DFT results

Ga3Al2BAs6 in P3m1, No. 156, +1.6% (0001) biaxial strain, out-of-plane dimension fixed
functional: GFN1-xTB (tight binding)
remark: without LO-TO splitting
highest-frequency Γ mode without LO–TO splitting: 577 cm-1

BNbO4 in F-43m, No. 216
functional: HSE06 hybrid DFT
theoretical density: 2.571 g/cm3
nearest-neighbor distance averaged over all atoms: 1.518 angstrom
lattice constant a: 7.567 angstrom
mean B-site bond distance (CN = 4): 1.457 angstrom
measured: BNbO4 (zircon type, I41/amd): density = 5.27 g/cm³ (X-ray density)

RbSnP in R3m, No. 160
functional: DFT (PBEsol)
enthalpy of formation: -0.33 eV per atom

BSiPN4 in R3, No. 146
functional: PBEsol+D3
calculated electronic band gap: 3.96 eV

Ca2Rh3As in R-3m, No. 166
functional: mBEEF
enthalpy of formation: -0.72 eV per atom

ordered Si0.5Ge0.5 in R-3m, No. 166, +1.5% biaxial strain parallel to (0001)
functional: PBEsol on HSE06 bands+SOC
remark: doubtful
one-third of the trace of the electron mobility tensor at 300 K: 936.1 cm²/Vs
directionally averaged electron mobility in the plane of the applied strain at T = 300 K: 1099 cm²/Vs
electron mobility μe normal to the strain plane at 300 K: 610.4 cm²/Vs
isotropically averaged hole mobility (T = 300 K): 1626 cm²/Vs
average hole drift mobility in the plane of strain at 300 K: 1145 cm²/Vs
hole mobility μ⊥ at 300 K (perpendicular to the strain plane): 2589 cm²/Vs

Ba3STe2 in I4/mmm, No. 139
functional: PET-MAD-S 1.6 (machine-learned potential)
lowest optical phonon frequency at Γ (imaginary shown as negative): 39.60 cm-1

Cu2As in Fm-3m, No. 225
functional: DFT (PBEsol)
density of states within about 0.2 eV of the Fermi energy: 0.384 states/eV per atom
mean carrier speed at the Fermi energy: 8.111 10⁵ m/s
arithmetic mean of the Voigt and Reuss shear moduli: 26.07 GPa
Young's modulus (Voigt–Reuss–Hill average): 72.70 GPa
elastic modulus C11: 136.2 GPa
elastic modulus C12: 104.0 GPa

Sc2HfN in Immm, No. 71
functional: PET-OMAD-S (machine-learned potential)
lowest optical phonon frequency at Γ (imaginary shown as negative): 148.8 cm-1

CaMg2Au2 in I4/mmm, No. 139
functional: rMS-RPBEl
density of states within about 0.2 eV of the Fermi energy: 0.415 states/eV per atom

HfPtCuZn in F-43m, No. 216
functional: PET-OMAD-S (machine-learned potential)
remark: without LO-TO splitting
highest-frequency Γ mode without LO–TO splitting: 163 cm-1

ordered Mg0.5Zn0.5S0.75Te0.25 in R3m, No. 160
functional: HSE06 hybrid DFT
lowest optical phonon frequency at Γ (imaginary shown as negative): 35.10 cm-1

SrB2SiO6 in R-3, No. 148
functional: DFT (PBEsol)
V/N: 10.1 Å³ per atom

Rb2NbCl3F in Immm
functional: r2SCAN meta-GGA
remark: doubtful: two programs disagree under PBEsol
V/N: 25.4 Å³ per atom

ordered Ge0.2Si0.8 in I-4m2, No. 119
functional: HISS
calculated electronic band gap: 1.32 eV
measured: Ge0.2Si0.8 (alloy, amorphous): optical gap = 1.62 eV (film, hydrogenated (a-Si1-xGex:H), glow discharge)

CsScSe2 in R3m, No. 160
functional: DFT-LDA
remark: doubtful: it includes the strain energy of another functional's geometry
enthalpy of formation: -1.62 eV per atom

PbCl2 (lead dichloride) in P21/m, No. 11, +1.5% (100) biaxial strain, out-of-plane dimension fixed
functional: HSE06 hybrid DFT
remark: without LO-TO splitting
highest-frequency Γ mode without LO–TO splitting: 184 cm-1

CdHgZnS3 in P3m1, No. 156
functional: vdW-DF-cx
conduction-band effective mass: 0.07 m_0

MgAl2SiO6 in R-3
functional: r2SCAN+D3(BJ)
conduction-band effective mass: 0.40 m_0

KCuCl2 in I-42d, No. 122, +1.5% biaxial strain parallel to (001)
functional: r2SCAN meta-GGA
lattice constant a: 7.223 angstrom
length of lattice vector c: 7.417 angstrom
theoretical density: 2.979 g/cm3
nearest-neighbor distance averaged over all atoms: 2.550 angstrom
minimum first-shell distance around Cl: 2.342 angstrom
first-shell Cl bond distance (max.): 2.342 angstrom

Y2SiSe in P4/mmm
functional: DFT-LDA
enthalpy of formation: -1.41 eV per atom

ordered Mg0.2Zn0.6Cd0.2Te in P1, No. 1
functional: DFT-LDA
harmonic mean of the directional hole effective masses: 0.203 m_0

LaH2Br in R-3m, No. 166, under 4.5 GPa
functional: DFT-LDA
calculated direct band gap: 2.616 eV

Sr2Se3 in I41md, No. 109
functional: r2SCAN meta-GGA
V/N: 28.4 Å³ per atom